Relaxed structures from a DFT study of these cases:
- H2 adsorbed on β-Si3N4(0001) with 6.0 OH and 6.0 NH per nm², carrying the product of O-H* + Ru(cymene)(chd) → O-Ru(cymene)(chd·H)*
- the reaction Ru(cymene)(chd·H)* + H2 → RuH(cymene)* + chd·H2 on β-Si3N4(0001) with 6.0 OH and 6.0 NH per nm², carrying the product of O-H* + Ru(cymene)(chd) → O-Ru(cymene)(chd·H)*
- the reaction Ru(cymene)(chd·H)* + H2 → RuH(cymene)(chd·H)* + H* (with that H on an atom that held the fragment) on β-Si3N4(0001) with 6.0 OH and 6.0 NH per nm², carrying the product of O-H* + Ru(cymene)(chd) → O-Ru(cymene)(chd·H)*
- the reaction Ru(cymene)(chd·H)* + H2 → Ru(chd·H)(H2)* + cymene on β-Si3N4(0001) with 6.0 OH and 6.0 NH per nm², carrying the product of O-H* + Ru(cymene)(chd) → O-Ru(cymene)(chd·H)*

They can include metastable forms and reference structures, such as a clean host or a free molecule. Learned potentials proposed many of the starting structures, and made any amorphous part.

A slab (C10H50N60O9RuSi45), relaxed in r2SCAN+rVV10 with the first 60 atoms held:
175
Lattice="13.1581 0 0 -6.5791 11.3953 0 0 0 30" pbc="T T F"
H 10.907 0.976 6
H 6.859 1.361 6
H 1.971 1.461 6
H 4.328 4.775 6
H 0.28 5.159 6
H 8.55 5.26 6
H -2.251 8.573 6
H 6.859 8.958 6
H 1.971 9.058 6
H 4.546 1.866 6.36
H -0.657 2.727 6.36
H 9.268 3.005 6.359
H -2.033 5.664 6.36
H 5.922 6.525 6.36
H 2.69 6.803 6.359
H 4.546 9.463 6.36
H -0.657 10.323 6.36
H -3.89 10.602 6.359
N 8.772 0 7.197
Si 10.487 0.212 7.197
Si 7.731 1.378 7.197
Si 1.52 2.207 7.197
N -0.203 2.392 7.197
N 4.609 2.426 7.197
N 8.752 2.779 7.197
N 2.193 3.798 7.197
Si 3.908 4.011 7.197
Si 1.152 5.177 7.197
Si 8.099 6.006 7.197
N -1.97 6.225 7.197
N 6.376 6.19 7.197
N 2.173 6.577 7.197
N -4.386 7.597 7.197
Si -2.672 7.809 7.197
Si 7.731 8.975 7.197
Si 1.52 9.804 7.197
N -0.203 9.989 7.197
N 4.609 10.023 7.197
N -4.406 10.375 7.197
N 4.386 0 8.649
N 10.985 1.02 8.649
N 1.97 1.372 8.649
N 6.782 1.406 8.649
Si 5.059 1.591 8.649
Si -1.152 2.42 8.649
Si 9.251 3.586 8.649
N -2.193 3.798 8.649
N 4.406 4.818 8.649
N 0.203 5.205 8.649
N 8.549 5.171 8.649
Si -1.52 5.39 8.649
Si 5.427 6.218 8.649
Si 2.672 7.384 8.649
N 4.386 7.597 8.649
N -2.173 8.617 8.649
N 1.97 8.969 8.649
N 6.782 9.003 8.649
Si 5.059 9.188 8.649
Si -1.152 10.017 8.649
Si -3.908 11.183 8.649
N 8.774 0.004 10.122
Si 10.494 0.201 10.1
Si 7.737 1.391 10.103
Si 1.505 2.209 10.1
N -0.221 2.402 10.101
N 4.614 2.407 10.103
N 8.767 2.79 10.099
N 2.192 3.8 10.125
Si 3.915 3.994 10.099
Si 1.16 5.19 10.099
Si 8.083 6.006 10.096
N -1.969 6.208 10.1
N 6.357 6.19 10.1
N 2.188 6.589 10.099
N 8.767 7.594 10.114
Si -2.672 7.798 10.098
Si 7.739 8.988 10.097
Si 1.509 9.809 10.095
N -0.217 9.993 10.097
N 4.617 10.009 10.1
N -4.4 10.391 10.098
N 8.52 5.169 11.547
N -2.184 8.599 11.539
N 1.984 8.986 11.537
N 6.799 9.02 11.548
N 11.001 0.998 11.552
N 1.939 1.378 11.554
N 6.799 1.429 11.557
Si 5.077 1.576 11.567
Si -1.164 2.413 11.563
Si 9.244 3.599 11.563
N 4.415 4.789 11.553
N 0.219 5.238 11.554
Si -1.505 5.399 11.569
Si 5.416 6.198 11.562
Si 2.675 7.408 11.554
Si 5.082 9.184 11.56
Si -1.166 9.994 11.561
Si -3.917 11.199 11.565
N -2.193 3.807 11.67
N 4.394 7.594 11.661
N -2.199 11.39 11.653
N -0.135 9.992 12.911
Si 10.478 0.223 13.019
Si 7.722 1.344 13.031
Si 1.536 2.219 13.021
N -0.168 2.431 12.973
N 4.561 2.436 12.973
N 8.762 2.722 12.967
Si 3.891 4.013 13.02
Si 1.156 5.17 13.017
Si 8.114 6.015 13.008
N 6.407 6.21 12.975
N -2.009 6.26 12.987
N 2.195 6.539 12.968
Si -2.68 7.857 13.03
Si 7.734 8.954 13.013
Si 1.541 9.815 13.003
N 4.577 10.04 12.972
N -4.412 10.336 12.972
N 8.768 7.588 13.136
N 2.19 3.806 13.159
N 2.206 11.393 13.162
H 4.104 1.811 13.638
H 9.541 2.619 13.618
H -0.472 3.152 13.626
H -2.52 5.636 13.612
H 2.981 6.425 13.608
H 6.114 6.946 13.619
H 4.101 9.418 13.625
H -3.631 10.219 13.625
H -0.63 10.16 13.778
H -0.597 5.79 14.121
H 11.863 1.41 14.22
H 8.465 4.206 14.174
H 5.273 5.213 14.204
H 1.882 8.008 14.151
O -2.259 8.806 14.241
H 6.022 9.551 14.233
H 1.907 0.44 14.26
O 10.951 1.088 14.323
O 2.055 1.398 14.331
H 6.026 1.969 14.254
O 4.363 4.886 14.319
O 0.154 5.187 14.311
O 8.63 5.159 14.306
O 6.746 8.908 14.318
O 2.04 8.958 14.31
O 6.775 1.362 14.357
H -3.219 10.232 16.019
Ru -2.12 9.052 16.191
H 1.167 10.251 16.35
H 9.682 5.899 16.44
H 0.707 7.821 16.413
H 8.096 7.845 16.433
H -1.103 6.134 16.483
C -0.213 8.028 16.948
H 7.385 6.335 17.006
C -1.232 7.09 16.979
H 6.74 0.011 17.238
C 8.123 7.105 17.235
C 0.607 10.413 17.271
C -3.659 6.462 17.362
C -2.526 7.449 17.498
C -0.435 9.355 17.459
H 1.317 10.383 18.103
H 7.813 7.589 18.165
C -2.665 8.678 18.219
C -1.617 9.621 18.209
H 8.785 4.715 18.422
C 9.553 5.482 18.54
H -2.635 4.985 18.606
H -3.623 8.946 18.642
H -1.771 10.609 18.623
H 9.372 6.003 19.483

A slab (C16H60N60O9RuSi45), relaxed in r2SCAN+rVV10 with the first 60 atoms held:
191
Lattice="13.1581 0 0 -6.5791 11.3953 0 0 0 30" pbc="T T F"
H 10.907 0.976 6
H 6.859 1.361 6
H 1.971 1.461 6
H 4.328 4.775 6
H 0.28 5.159 6
H 8.55 5.26 6
H -2.251 8.573 6
H 6.859 8.958 6
H 1.971 9.058 6
H 4.546 1.866 6.36
H -0.657 2.727 6.36
H 9.268 3.005 6.359
H -2.033 5.664 6.36
H 5.922 6.525 6.36
H 2.69 6.803 6.359
H 4.546 9.463 6.36
H -0.657 10.323 6.36
H -3.89 10.602 6.359
N 8.772 0 7.197
Si 10.487 0.212 7.197
Si 7.731 1.378 7.197
Si 1.52 2.207 7.197
N -0.203 2.392 7.197
N 4.609 2.426 7.197
N 8.752 2.779 7.197
N 2.193 3.798 7.197
Si 3.908 4.011 7.197
Si 1.152 5.177 7.197
Si 8.099 6.006 7.197
N -1.97 6.225 7.197
N 6.376 6.19 7.197
N 2.173 6.577 7.197
N -4.386 7.597 7.197
Si -2.672 7.809 7.197
Si 7.731 8.975 7.197
Si 1.52 9.804 7.197
N -0.203 9.989 7.197
N 4.609 10.023 7.197
N -4.406 10.375 7.197
N 4.386 0 8.649
N 10.985 1.02 8.649
N 1.97 1.372 8.649
N 6.782 1.406 8.649
Si 5.059 1.591 8.649
Si -1.152 2.42 8.649
Si 9.251 3.586 8.649
N -2.193 3.798 8.649
N 4.406 4.818 8.649
N 0.203 5.205 8.649
N 8.549 5.171 8.649
Si -1.52 5.39 8.649
Si 5.427 6.218 8.649
Si 2.672 7.384 8.649
N 4.386 7.597 8.649
N -2.173 8.617 8.649
N 1.97 8.969 8.649
N 6.782 9.003 8.649
Si 5.059 9.188 8.649
Si -1.152 10.017 8.649
Si -3.908 11.183 8.649
N 8.774 0.002 10.118
Si 10.493 0.199 10.097
Si 7.738 1.388 10.101
Si 1.505 2.208 10.099
N -0.221 2.4 10.099
N 4.615 2.406 10.101
N 8.765 2.788 10.095
N 2.193 3.798 10.126
Si 3.916 3.992 10.098
Si 1.162 5.191 10.096
Si 8.084 6.009 10.094
N -1.967 6.213 10.1
N 6.358 6.191 10.099
N 2.19 6.589 10.099
N 8.768 7.597 10.122
Si -2.669 7.804 10.119
Si 7.738 8.987 10.097
Si 1.51 9.806 10.098
N -0.218 9.99 10.102
N 4.621 10.009 10.099
N -4.401 10.389 10.095
N 10.999 0.995 11.55
N 0.222 5.237 11.547
N 8.519 5.169 11.542
N 1.998 8.993 11.539
N 1.935 1.372 11.553
N 6.799 1.419 11.557
Si 5.078 1.569 11.561
Si -1.167 2.411 11.558
Si 9.25 3.601 11.552
N 4.418 4.786 11.553
Si -1.502 5.4 11.563
Si 5.413 6.199 11.558
Si 2.675 7.412 11.555
N -2.189 8.589 11.583
N 6.801 9.019 11.552
Si 5.08 9.182 11.56
Si -1.165 9.984 11.57
Si -3.913 11.196 11.557
N -2.199 11.385 11.637
N -2.191 3.807 11.656
N 4.394 7.594 11.659
N -0.158 9.954 12.936
Si 10.466 0.218 13.013
Si 7.724 1.352 13.031
Si 1.529 2.219 13.015
N -0.174 2.437 12.966
N 4.559 2.427 12.963
N 8.779 2.719 12.952
Si 3.895 4.005 13.015
Si 1.164 5.166 13.004
Si 8.11 6.013 13.001
N -2.011 6.236 12.992
N 6.404 6.219 12.97
N 2.194 6.536 12.962
Si 7.742 8.947 13.013
Si 1.52 9.81 13.01
N 4.571 10.036 12.974
N -4.394 10.324 12.965
Si -2.658 7.851 13.114
N 2.194 3.8 13.16
N 8.773 7.581 13.175
N 2.192 11.389 13.151
H 4.116 1.802 13.636
H 9.559 2.611 13.6
H -0.474 3.163 13.616
H -2.526 5.588 13.588
H 2.967 6.453 13.621
H 6.106 6.954 13.611
H 4.081 9.412 13.614
H -3.6 10.19 13.595
H -0.702 9.641 13.749
H 8.445 4.158 14.102
H -0.615 5.761 14.055
H 1.897 0.425 14.21
H 11.853 1.411 14.206
H 6.036 2.022 14.233
H 5.296 5.191 14.184
H 1.84 8.029 14.229
H 6.004 9.563 14.183
O 10.942 1.085 14.315
O 2.018 1.384 14.326
O 4.39 4.857 14.321
O 8.589 5.111 14.281
O 0.144 5.174 14.281
O 6.745 8.943 14.313
O 2.022 8.979 14.33
O 6.802 1.441 14.364
O -2.181 8.724 14.357
H -2.137 11.128 14.418
C -2.15 11.283 15.494
H -3.224 6.101 15.594
H 4.214 7.05 15.591
H 4.042 7.774 15.628
H -0.039 10.407 15.647
H 4.418 0.973 15.679
H -4.196 10.364 15.692
H 7.831 7.259 15.874
H -0.775 5.951 16.101
C -0.983 10.594 16.145
C -3.269 10.551 16.237
C -2.824 6.616 16.458
Ru -2.145 8.764 16.535
C -1.427 6.538 16.732
H 7.955 5.057 17.003
C 7.939 7.236 16.962
H 6.355 5.778 17.211
C -3.741 7.334 17.247
H 6.083 8.285 17.221
H 7.482 9.349 17.184
H 1.145 6.795 17.291
H 2.735 0.876 17.389
C 7.413 5.885 17.461
C 7.121 8.384 17.537
C -1.086 10.485 17.529
C -3.475 11.252 17.564
C -0.884 7.256 17.793
C 0.573 7.208 18.121
H -0.206 10.16 18.076
H -4.227 10.749 18.173
C -3.18 8.101 18.31
C -2.115 11.279 18.295
H 4.838 0.911 18.391
H 0.965 8.2 18.352
H 7.514 5.807 18.547
C -1.787 8.055 18.566
H 7.134 8.379 18.631
H -3.81 8.715 18.938
H 0.74 6.579 19
H -2.207 10.898 19.316
H -1.39 8.65 19.379

A slab (C16H58N60O9RuSi45), relaxed in r2SCAN+rVV10 with the first 60 atoms held:
189
Lattice="13.1581 0 0 -6.5791 11.3953 0 0 0 30" pbc="T T F"
H 10.907 0.976 6
H 6.859 1.361 6
H 1.971 1.461 6
H 4.328 4.775 6
H 0.28 5.159 6
H 8.55 5.26 6
H -2.251 8.573 6
H 6.859 8.958 6
H 1.971 9.058 6
H 4.546 1.866 6.36
H -0.657 2.727 6.36
H 9.268 3.005 6.359
H -2.033 5.664 6.36
H 5.922 6.525 6.36
H 2.69 6.803 6.359
H 4.546 9.463 6.36
H -0.657 10.323 6.36
H -3.89 10.602 6.359
N 8.772 0 7.197
Si 10.487 0.212 7.197
Si 7.731 1.378 7.197
Si 1.52 2.207 7.197
N -0.203 2.392 7.197
N 4.609 2.426 7.197
N 8.752 2.779 7.197
N 2.193 3.798 7.197
Si 3.908 4.011 7.197
Si 1.152 5.177 7.197
Si 8.099 6.006 7.197
N -1.97 6.225 7.197
N 6.376 6.19 7.197
N 2.173 6.577 7.197
N -4.386 7.597 7.197
Si -2.672 7.809 7.197
Si 7.731 8.975 7.197
Si 1.52 9.804 7.197
N -0.203 9.989 7.197
N 4.609 10.023 7.197
N -4.406 10.375 7.197
N 4.386 0 8.649
N 10.985 1.02 8.649
N 1.97 1.372 8.649
N 6.782 1.406 8.649
Si 5.059 1.591 8.649
Si -1.152 2.42 8.649
Si 9.251 3.586 8.649
N -2.193 3.798 8.649
N 4.406 4.818 8.649
N 0.203 5.205 8.649
N 8.549 5.171 8.649
Si -1.52 5.39 8.649
Si 5.427 6.218 8.649
Si 2.672 7.384 8.649
N 4.386 7.597 8.649
N -2.173 8.617 8.649
N 1.97 8.969 8.649
N 6.782 9.003 8.649
Si 5.059 9.188 8.649
Si -1.152 10.017 8.649
Si -3.908 11.183 8.649
N 8.774 0.002 10.118
Si 10.493 0.199 10.097
Si 7.737 1.387 10.102
Si 1.505 2.208 10.099
N -0.22 2.4 10.098
N 4.616 2.407 10.102
N 8.765 2.788 10.095
N 2.193 3.798 10.125
Si 3.915 3.993 10.098
Si 1.162 5.191 10.095
Si 8.085 6.009 10.094
N -1.967 6.213 10.1
N 6.358 6.191 10.098
N 2.19 6.589 10.099
N 8.768 7.597 10.122
Si -2.669 7.805 10.119
Si 7.738 8.987 10.097
Si 1.51 9.806 10.098
N -0.218 9.99 10.103
N 4.621 10.009 10.099
N -4.401 10.389 10.095
N 10.999 0.995 11.55
N 0.221 5.237 11.546
N 8.52 5.168 11.541
N 1.998 8.993 11.539
N 1.936 1.372 11.553
N 6.799 1.419 11.557
Si 5.077 1.571 11.563
Si -1.167 2.411 11.558
Si 9.25 3.6 11.551
N 4.417 4.788 11.552
Si -1.503 5.399 11.562
Si 5.414 6.199 11.557
Si 2.675 7.412 11.554
N -2.188 8.59 11.583
N 6.8 9.019 11.551
Si 5.08 9.183 11.56
Si -1.164 9.985 11.571
Si -3.913 11.195 11.558
N -2.198 11.387 11.64
N -2.191 3.807 11.656
N 4.394 7.594 11.659
N -0.156 9.952 12.938
Si 10.467 0.219 13.014
Si 7.725 1.351 13.031
Si 1.529 2.219 13.015
N -0.174 2.434 12.966
N 4.561 2.433 12.966
N 8.78 2.718 12.952
Si 3.893 4.01 13.016
Si 1.162 5.165 13.003
Si 8.111 6.012 13
N -2.012 6.236 12.991
N 6.406 6.218 12.968
N 2.193 6.535 12.962
Si 7.741 8.946 13.013
Si 1.522 9.808 13.011
N 4.573 10.037 12.974
N -4.396 10.324 12.966
Si -2.658 7.851 13.114
N 2.192 3.801 13.158
N 8.773 7.58 13.174
N 2.192 11.388 13.152
H 4.118 1.807 13.639
H 9.559 2.61 13.6
H -0.474 3.162 13.615
H -2.527 5.588 13.586
H 2.971 6.44 13.615
H 6.109 6.955 13.608
H 4.081 9.415 13.616
H -3.602 10.191 13.597
H -0.7 9.641 13.75
H 8.445 4.157 14.102
H -0.618 5.759 14.052
H 1.896 0.426 14.211
H 11.853 1.413 14.206
H 6.038 2.024 14.233
H 5.281 5.205 14.198
H 1.841 8.021 14.215
H 6.003 9.561 14.182
O 10.942 1.087 14.315
O 2.019 1.386 14.326
O 4.372 4.876 14.319
O 8.591 5.11 14.28
O 0.141 5.173 14.28
O 6.741 8.937 14.311
O 2.029 8.969 14.325
O 6.802 1.44 14.364
O -2.18 8.723 14.357
H -2.141 11.128 14.42
C -2.156 11.282 15.496
H -3.215 6.093 15.594
H 4.411 0.971 15.682
H -4.201 10.36 15.691
H -0.044 10.408 15.651
H 7.837 7.23 15.868
H -0.767 5.957 16.101
C -0.989 10.594 16.148
C -3.275 10.548 16.237
C -2.818 6.611 16.457
Ru -2.149 8.762 16.534
C -1.422 6.541 16.732
H 7.971 5.039 17.014
C 7.94 7.216 16.957
H 6.366 5.749 17.216
C -3.741 7.325 17.244
H 6.076 8.257 17.198
H 7.47 9.329 17.16
H 1.147 6.817 17.285
H 2.723 0.87 17.391
C 7.423 5.866 17.466
C 7.113 8.364 17.519
C -1.094 10.484 17.531
C -3.484 11.247 17.564
C -0.884 7.262 17.794
C 0.574 7.224 18.118
H -0.215 10.16 18.08
H -4.235 10.74 18.172
C -3.184 8.095 18.308
H 0.96 8.218 18.348
C -2.125 11.277 18.296
H 4.827 0.91 18.39
H 7.525 5.797 18.552
C -1.791 8.055 18.566
H 7.119 8.367 18.613
H -3.819 8.706 18.934
H 0.752 6.595 18.995
H -2.217 10.899 19.318
H -1.398 8.652 19.38

A slab (C16H60N60O9RuSi45), relaxed in r2SCAN+rVV10 with the first 60 atoms held:
191
Lattice="13.1581 0 0 -6.5791 11.3953 0 0 0 30" pbc="T T F"
H 10.907 0.976 6
H 6.859 1.361 6
H 1.971 1.461 6
H 4.328 4.775 6
H 0.28 5.159 6
H 8.55 5.26 6
H -2.251 8.573 6
H 6.859 8.958 6
H 1.971 9.058 6
H 4.546 1.866 6.36
H -0.657 2.727 6.36
H 9.268 3.005 6.359
H -2.033 5.664 6.36
H 5.922 6.525 6.36
H 2.69 6.803 6.359
H 4.546 9.463 6.36
H -0.657 10.323 6.36
H -3.89 10.602 6.359
N 8.772 0 7.197
Si 10.487 0.212 7.197
Si 7.731 1.378 7.197
Si 1.52 2.207 7.197
N -0.203 2.392 7.197
N 4.609 2.426 7.197
N 8.752 2.779 7.197
N 2.193 3.798 7.197
Si 3.908 4.011 7.197
Si 1.152 5.177 7.197
Si 8.099 6.006 7.197
N -1.97 6.225 7.197
N 6.376 6.19 7.197
N 2.173 6.577 7.197
N -4.386 7.597 7.197
Si -2.672 7.809 7.197
Si 7.731 8.975 7.197
Si 1.52 9.804 7.197
N -0.203 9.989 7.197
N 4.609 10.023 7.197
N -4.406 10.375 7.197
N 4.386 0 8.649
N 10.985 1.02 8.649
N 1.97 1.372 8.649
N 6.782 1.406 8.649
Si 5.059 1.591 8.649
Si -1.152 2.42 8.649
Si 9.251 3.586 8.649
N -2.193 3.798 8.649
N 4.406 4.818 8.649
N 0.203 5.205 8.649
N 8.549 5.171 8.649
Si -1.52 5.39 8.649
Si 5.427 6.218 8.649
Si 2.672 7.384 8.649
N 4.386 7.597 8.649
N -2.173 8.617 8.649
N 1.97 8.969 8.649
N 6.782 9.003 8.649
Si 5.059 9.188 8.649
Si -1.152 10.017 8.649
Si -3.908 11.183 8.649
N 8.773 0.004 10.118
Si 10.493 0.201 10.099
Si 7.739 1.391 10.101
Si 1.506 2.208 10.099
N -0.22 2.402 10.1
N 4.614 2.405 10.103
N 8.769 2.79 10.099
N 2.193 3.797 10.121
Si 3.915 3.993 10.099
Si 1.161 5.188 10.098
Si 8.081 6.006 10.095
N -1.964 6.212 10.103
N 6.356 6.192 10.101
N 2.186 6.589 10.1
N 8.767 7.594 10.114
Si -2.672 7.799 10.099
Si 7.739 8.987 10.096
Si 1.509 9.809 10.095
N -0.218 9.988 10.099
N 4.616 10.008 10.099
N -4.396 10.388 10.099
N 11.001 1 11.549
N 8.519 5.168 11.543
N -2.192 8.603 11.549
N 1.981 8.988 11.536
N 6.795 9.023 11.545
N 1.942 1.372 11.55
N 6.801 1.428 11.554
Si 5.081 1.578 11.568
Si -1.163 2.414 11.562
Si 9.247 3.6 11.562
N 4.414 4.789 11.552
N 0.222 5.225 11.552
Si -1.497 5.4 11.571
Si 5.411 6.199 11.563
Si 2.666 7.407 11.561
Si 5.075 9.183 11.56
Si -1.158 9.991 11.568
Si -3.91 11.197 11.564
N -2.191 3.81 11.672
N 4.388 7.594 11.665
N -2.192 11.388 11.663
N -0.131 9.972 12.926
Si 10.48 0.226 13.017
Si 7.726 1.347 13.027
Si 1.538 2.215 13.016
N -0.166 2.426 12.969
N 4.566 2.44 12.971
N 8.763 2.727 12.967
Si 3.892 4.016 13.019
Si 1.157 5.159 13.015
Si 8.109 6.009 13.002
N 6.405 6.206 12.973
N -1.998 6.268 12.983
N 2.171 6.537 12.965
Si -2.693 7.84 13.022
Si 7.727 8.951 13.007
Si 1.552 9.814 13.006
N 4.58 10.042 12.973
N -4.408 10.329 12.971
N 8.787 0.001 13.148
N 2.193 3.796 13.148
N 8.76 7.586 13.125
H 4.121 1.816 13.643
H 9.54 2.623 13.62
H -0.468 3.146 13.625
H -2.457 5.629 13.63
H 2.93 6.47 13.642
H 6.108 6.93 13.627
H 4.091 9.423 13.621
H -3.642 10.24 13.639
H -0.6 10.271 13.773
H 1.867 0.431 14.235
H 11.864 1.412 14.218
H 8.468 4.21 14.187
H 5.267 5.197 14.237
H 6.004 9.542 14.208
O 10.951 1.094 14.318
O 2.047 1.381 14.324
O 6.773 1.354 14.346
H 6.039 1.981 14.263
O 4.352 4.882 14.325
O 0.187 5.113 14.333
O 8.634 5.164 14.302
H -0.473 5.824 14.328
H 1.828 8.063 14.295
O -2.304 8.791 14.281
O 6.741 8.914 14.313
O 2.105 8.992 14.308
H -1.779 8.478 15.06
H 0.283 10.099 15.663
H -2.806 6.037 15.766
H -4.371 7.785 15.853
H -0.572 7.943 15.937
H -2.06 10.317 16.435
H -0.753 4.931 16.675
H 6.569 7.127 16.715
C 0.136 10.204 16.734
H 7.701 5.766 16.791
C -2.491 6.24 16.782
C 8.633 7.73 16.935
H 7.406 9.49 16.89
H 0.555 11.18 17.03
H 1.621 8.514 17.101
C 7.479 6.755 17.192
C -1.315 9.984 17.16
C -1.328 5.603 17.299
H -4.058 9.827 17.274
C -4.878 9.127 17.432
C -3.254 7.168 17.525
Ru -1.113 7.854 17.467
C 0.742 9.034 17.465
H 7.285 6.659 18.264
H 0.992 4.896 18.41
H 5.148 0.301 18.481
H -5.13 9.125 18.496
C -1.512 10.6 18.534
C -0.901 5.88 18.609
C 0.309 8.896 18.791
C -2.824 7.435 18.86
H -2.507 10.379 18.926
C 0.305 5.216 19.194
C -1.685 6.793 19.379
H 0.842 8.202 19.436
H -3.363 8.144 19.473
C -0.428 10.028 19.473
H 0.3 10.805 19.742
H 0.016 4.333 19.771
H 0.838 5.887 19.87
H -1.348 7.05 20.377
H -0.861 9.681 20.415

A slab (C16H60N60O9RuSi45), relaxed in r2SCAN+rVV10 with the first 60 atoms held:
191
Lattice="13.1581 0 0 -6.5791 11.3953 0 0 0 30" pbc="T T F"
H 10.907 0.976 6
H 6.859 1.361 6
H 1.971 1.461 6
H 4.328 4.775 6
H 0.28 5.159 6
H 8.55 5.26 6
H -2.251 8.573 6
H 6.859 8.958 6
H 1.971 9.058 6
H 4.546 1.866 6.36
H -0.657 2.727 6.36
H 9.268 3.005 6.359
H -2.033 5.664 6.36
H 5.922 6.525 6.36
H 2.69 6.803 6.359
H 4.546 9.463 6.36
H -0.657 10.323 6.36
H -3.89 10.602 6.359
N 8.772 0 7.197
Si 10.487 0.212 7.197
Si 7.731 1.378 7.197
Si 1.52 2.207 7.197
N -0.203 2.392 7.197
N 4.609 2.426 7.197
N 8.752 2.779 7.197
N 2.193 3.798 7.197
Si 3.908 4.011 7.197
Si 1.152 5.177 7.197
Si 8.099 6.006 7.197
N -1.97 6.225 7.197
N 6.376 6.19 7.197
N 2.173 6.577 7.197
N -4.386 7.597 7.197
Si -2.672 7.809 7.197
Si 7.731 8.975 7.197
Si 1.52 9.804 7.197
N -0.203 9.989 7.197
N 4.609 10.023 7.197
N -4.406 10.375 7.197
N 4.386 0 8.649
N 10.985 1.02 8.649
N 1.97 1.372 8.649
N 6.782 1.406 8.649
Si 5.059 1.591 8.649
Si -1.152 2.42 8.649
Si 9.251 3.586 8.649
N -2.193 3.798 8.649
N 4.406 4.818 8.649
N 0.203 5.205 8.649
N 8.549 5.171 8.649
Si -1.52 5.39 8.649
Si 5.427 6.218 8.649
Si 2.672 7.384 8.649
N 4.386 7.597 8.649
N -2.173 8.617 8.649
N 1.97 8.969 8.649
N 6.782 9.003 8.649
Si 5.059 9.188 8.649
Si -1.152 10.017 8.649
Si -3.908 11.183 8.649
N 8.774 0.002 10.118
Si 10.493 0.199 10.097
Si 7.738 1.388 10.101
Si 1.505 2.208 10.099
N -0.22 2.4 10.099
N 4.615 2.407 10.101
N 8.765 2.788 10.095
N 2.193 3.798 10.126
Si 3.916 3.993 10.098
Si 1.162 5.191 10.095
Si 8.084 6.009 10.094
N -1.967 6.213 10.1
N 6.358 6.191 10.098
N 2.19 6.589 10.099
N 8.768 7.597 10.122
Si -2.669 7.804 10.119
Si 7.738 8.987 10.098
Si 1.51 9.806 10.098
N -0.218 9.99 10.102
N 4.621 10.009 10.1
N -4.401 10.389 10.095
N 0.222 5.237 11.547
N 8.52 5.169 11.542
N 1.998 8.993 11.539
N 10.999 0.994 11.55
N 1.935 1.373 11.553
N 6.799 1.419 11.557
Si 5.077 1.569 11.561
Si -1.167 2.411 11.558
Si 9.25 3.601 11.552
N 4.418 4.787 11.553
Si -1.502 5.4 11.562
Si 5.414 6.199 11.558
Si 2.675 7.412 11.555
N -2.188 8.589 11.583
N 6.801 9.019 11.552
Si 5.08 9.183 11.561
Si -1.165 9.984 11.57
Si -3.913 11.196 11.557
N -2.199 11.386 11.637
N -2.19 3.807 11.656
N 4.394 7.594 11.659
N -0.158 9.955 12.936
Si 10.466 0.218 13.014
Si 7.724 1.352 13.031
Si 1.529 2.219 13.015
N -0.174 2.436 12.966
N 4.56 2.428 12.963
N 8.78 2.719 12.952
Si 3.895 4.006 13.015
Si 1.164 5.166 13.004
Si 8.11 6.013 13.001
N -2.011 6.236 12.992
N 6.405 6.219 12.969
N 2.194 6.537 12.963
Si 7.741 8.947 13.014
Si 1.519 9.811 13.009
N 4.571 10.036 12.974
N -4.395 10.324 12.966
Si -2.657 7.851 13.114
N 2.194 3.801 13.159
N 8.774 7.581 13.175
N 2.192 11.389 13.151
H 4.117 1.803 13.636
H 9.559 2.611 13.601
H -0.474 3.163 13.615
H -2.526 5.589 13.587
H 2.967 6.451 13.621
H 6.107 6.954 13.611
H 4.079 9.412 13.615
H -3.601 10.19 13.596
H -0.702 9.642 13.748
H 8.444 4.159 14.106
H -0.617 5.759 14.052
H 1.897 0.426 14.211
H 11.853 1.412 14.206
H 6.036 2.024 14.231
H 5.293 5.195 14.185
H 1.834 8.027 14.224
H 6.003 9.56 14.184
O 10.942 1.086 14.315
O 2.019 1.385 14.326
O 4.387 4.86 14.321
O 8.59 5.112 14.282
O 0.143 5.173 14.28
O 6.744 8.939 14.314
O 2.02 8.976 14.328
O 6.802 1.443 14.364
O -2.177 8.725 14.356
H -2.14 11.13 14.418
C -2.149 11.284 15.494
H -3.221 6.104 15.598
H -0.035 10.413 15.637
H 4.418 0.974 15.679
H 4.142 7.017 15.695
H 3.972 7.742 15.726
H -4.192 10.364 15.7
H 7.837 7.255 15.891
H -0.77 5.951 16.091
C -0.977 10.598 16.14
C -3.264 10.55 16.241
C -2.816 6.618 16.46
Ru -2.136 8.764 16.534
C -1.418 6.539 16.726
H 7.967 5.06 17.028
C 7.95 7.238 16.978
H 6.369 5.782 17.249
H 6.094 8.284 17.248
H 7.49 9.352 17.186
H 1.157 6.804 17.256
C -3.727 7.337 17.254
H 2.743 0.874 17.398
C 7.429 5.889 17.488
C -1.074 10.487 17.523
C 7.136 8.389 17.552
C -3.465 11.25 17.569
C -0.867 7.257 17.783
C 0.594 7.211 18.095
H -0.191 10.165 18.067
H -4.213 10.745 18.182
C -3.159 8.102 18.315
H 0.985 8.204 18.324
C -2.101 11.279 18.295
H 4.85 0.912 18.39
H 7.541 5.816 18.574
C -1.764 8.055 18.562
H 7.16 8.394 18.645
H -3.785 8.716 18.948
H 0.776 6.579 18.968
H -2.189 10.897 19.316
H -1.362 8.65 19.373
